Task: estimate the PBE+D3(BJ) result for GaAlN2 (P3m1) (+3% biaxial strain in the (0001) plane).
Answer: calculated smallest direct gap 2.494 eV